DFT results

With r2SCAN+rVV10, we obtain for (tert-butylimido)tris(dimethylamido)tantalum adsorbed on bare W(110) surface (simulation cell cross-section 1.13 nm²) a shortest distance from the molecule's Ta to the surface's W of 2.68 Å, a shortest distance from the molecule's N to the surface's W of 2.01 Å, an elongation of the molecule's most stretched Ta-N bond on adsorption of 15 % and a net Bader charge of the adsorbed molecule of -0.94 e.
Calculations on the gas-phase reaction TaF5(C2H4) → TaF5 + C2H4 with r2SCAN-D4//PBE0-D3(BJ) (remark: not checked against measurements) yield a bond dissociation enthalpy at 298 K of 39.2 kJ/mol.
With transition-state theory on HSE06-D3(BJ)//r2SCAN+rVV10, we obtain for the reaction O-[C5H13O2Si]* + Ru(EtCp)(dmpd) → O-Ru(EtCp)* + [C5H13O2Si]dmpd (Ru(EtCp)(dmpd) = (2,4-dimethylpentadienyl)(ethylcyclopentadienyl)ruthenium) at a full inhibitor layer of trimethoxy(propyl)silane (bound by Si(nPr)(OMe)3 + H* → SiC5H13O2* + CH4O; 2.8 per nm²) on a-SiO<sub>2</sub> with an OH site density of 4.1 sites/nm² (at a gas pressure of 10 Pa, in a 1.45 nm² simulation cell) (remark: not checked against measurements; a structure isn't fully relaxed; from a constrained structure, not a true saddle; one patch of a glass that a learned potential made; the final products' energy is unknown; the slab has a lower form; with estimated vibrations) a log10 of the net rate per site in s⁻¹, ignoring competing reactions (150 °C) of -63.8, a log10 of the net rate per site in s⁻¹, ignoring competing reactions (250 °C) of -52.0 and a log10 of the net rate per site in s⁻¹, ignoring competing reactions (350 °C) of -43.9.
With LAK on r2SCAN geometries, we obtain for an O atom (bonded to 1 In and 2 Ga; 3.39 Å from the defect) at interstitial H (charge -1; as a hydroxyl; nearest metals Zn at 2.5 Å, Ga at 2.5 Å, In at 2.8 Å, Zn at 2.8 Å and In at 3.0 Å) in amorphous In-Ga-Zn oxide (In:Ga:Zn = 2:2:1) (remark: such values missed their lab check; a learned potential made the glass; metals trap two of the electrons, and in HSE06 such forms are almost never as stable as charge +1) a quadrupole coupling C_Q of ¹⁷O of 6.03 MHz.
With harmonic transition-state theory on optB88-vdW//rev-vdW-DF2, we obtain for the surface reaction RuCl(CO)_ads → RuCl_ads + CO_ads on RuAl(100), Al termination (remark: the same calculation in rev-vdW-DF2 missed its lab check on barriers) a log10 of the forward rate constant in s⁻¹ (200 °C) of -4.7, a log10 of the forward rate constant in s⁻¹ (300 °C) of -1.6, a log10 of the forward rate constant in s⁻¹ (400 °C) of 0.5 and a log10 of the backward rate constant in s⁻¹ (300 °C, per site at unit coverages) of 7.8.
With r2SCAN+rVV10, we obtain for a C atom (bonded to 3 H and N; C-N 1.46 Å) of intact adsorbed ZrCp(NMe2)3 on InGaZnO<sub>4</sub> (amorphous, 6.9 surface OH per nm²) (adsorbate coverage of 0.86 per nm²) (remark: one small patch, and a learned potential made the glass; the surface is metastable, as it has a lower form; at best metastable, as a reacted form is lower) a shortest bond length C-H of 1.08 Å, a longest bond length C-H of 1.10 Å and a height above the adsorbate-free surface's top heavy atom of -1.2 Å.
Calculations on the reaction CO2* → CO* + O* on Al/Ni-terminated NiAl(110) precovered with 4.3 CO per nm² (cell cross-section 0.94 nm^2) with harmonic transition-state theory on rev-vdW-DF2 (remark: this method missed its lab check on clean surfaces' barriers; any barrier to entering the layer is left out; the saddle is mainly another motion than the bond's breaking) yield a log10 of the reaction probability per collision from the gas (300 °C, if the layer doesn't block it) of -1.3.
Calculations on w-Al<sub>0.67</sub>Sc<sub>0.33</sub>N:Ga with Ga at 8.33% of cation sites (stress-free, Al<sub>28</sub>Sc<sub>16</sub>Ga<sub>4</sub>N<sub>48</sub> SQS supercell, one configuration) with DFT (LDA) (remark: the same calculation in HSE06 missed its lab check) yield a computed band gap (counting any defect levels) of 3.17 eV.
Calculations on the gas-phase reaction Sc(N(CH3)2)3 → ScH(N(CH3)2)2 + CH3NCH2 with transition-state theory on CCSD(T)//PBE0-D3(BJ) with Lindemann falloff (remark: the same calculation in ωB97M-V missed its lab check on main-group rates; the saddle lies below the separated products) yield a log10 of an upper bound on the rate constant in s⁻¹ (300 °C, in 100 Pa of N2) of 1.2.
Calculations on F on As's site in zinc-blende GaAs [F-43m] (charge +1, spin 1/2, about Cs symmetry, nucleus: Ga with 4 As at 2.45 to 2.47 Å, 4.06 Å from the atom with the most spin) with r2SCAN on HSE06 geometries (remark: this charge is never the stable one) yield a net spin on the atom (in its Voronoi cell) of 0.021 electrons.
Calculations on thermal ALD of Ru on Ru(0001) from Ru(chd)(CO)3, then O2, then CH3OH (doses: 10 Pa for 2 s then 100 Pa for 10 s then 100 Pa for 10 s, with 5 s purges, chd: 1,3-cyclohexadiene) with a mean-field microkinetic model on rev-vdW-DF2 (worse than guessing on published processes) (remark: this model missed its lab check; the model has no sink for the precursor's carbon, so any that stays limits growth; no sign that the precursor is stable; rests on which adsorbates are assumed to crowd each other; the precursor may go on decomposing, so the real window may end far lower; the film may be impure; by-products leave only because the model's crowding weakens their binding) yield a highest temperature of the ALD window (scanned from 50 to 400 °C) of 75 °C.
With LC-ωPBE-D3(BJ)/SMD//B3LYP-D4, we obtain for the aqueous cleavage of the Si-As bond of Si(OH)3-AsH2 (a cluster model of arsenic-doped silicon) by F⁻ (1 M etchant, 3 more waters treated explicitly, associative channel) (remark: this method missed its lab check) a Gibbs energy of the reactant complex relative to the separated reactants (25 °C) of 18.0 kJ/mol, a Gibbs energy of the first transition state relative to the separated reactants (Si-F forms, 25 °C) of 48.2 kJ/mol, a Gibbs energy of the first intermediate relative to the separated reactants (adduct, 25 °C) of 38.5 kJ/mol, a Gibbs energy of the second intermediate relative to the separated reactants (with the bond broken and a new group on the center, 25 °C) of 10.2 kJ/mol, a Gibbs energy of the third transition state relative to the separated reactants (H transfer, 25 °C) of 26.6 kJ/mol and a Gibbs energy of the product complex relative to the separated reactants (25 °C) of -39.8 kJ/mol.
Calculations on the Se + Os system (two neutral atoms in free space) (lowest state found, classical two-body scattering using the repulsive portion of V(R), COM collision energy) with scalar-relativistic LDA (remark: not checked against measurements) yield a momentum-transfer cross section (at 100 eV) of 4.64 Å², a momentum-transfer cross section (at 300 eV) of 3.09 Å², a momentum-transfer cross section (at 1000 eV) of 1.75 Å² and a momentum-transfer cross section (at 3000 eV) of 0.980 Å².
With PBEsol (partly with r2SCAN force constants) + T-matrix and Boltzmann transport, we obtain for silicon-site indium in beta-Si<sub>3</sub>N<sub>4</sub> (q = -1, defect density 1×10²⁰ cm⁻³, without phonon-carrier scattering, orientational average) (remark: the same calculation in r2SCAN missed its lab check on dopants that give free carriers; may not be converged in the phonon mesh; this method makes the pure crystal's conductivity far too high) a lattice thermal conductivity at 300 K (with only the defect's mass change) of 74.5 W/(m K).
Calculations on CHC(O)O* + O* → CC(O)O* + OH* on Mo(110) with harmonic transition-state theory on optB88-vdW//rev-vdW-DF2 (remark: the same calculation in rev-vdW-DF2 missed its lab check on barriers) yield a log10 of the forward rate constant in s⁻¹ (200 °C, per site at unit coverages) of -2.4, a log10 of the forward rate constant in s⁻¹ (300 °C, per site at unit coverages) of 0.2, a log10 of the forward rate constant in s⁻¹ (400 °C, per site at unit coverages) of 2.0 and a log10 of the backward rate constant in s⁻¹ (300 °C, per site at unit coverages) of 8.8.
Calculations on Ir<sub>3</sub>LuB<sub>2</sub> [P6/mmm] with DFT (r2SCAN) (remark: not checked against measurements; the lattice has imaginary phonons at 295 K in one or more functionals) yield a ballistic conductance per area (across the (0001) plane) of 0.663 ×10¹⁵ S/m², a ballistic conductance per area (across the (10-10) plane) of 0.341 ×10¹⁵ S/m², a ballistic conductance per area (across the (11-20) plane) of 0.343 ×10¹⁵ S/m², a ballistic conductance per area (across the (10-11) plane) of 0.605 ×10¹⁵ S/m² and a ballistic conductance per area (mean over all planes) of 0.480 ×10¹⁵ S/m².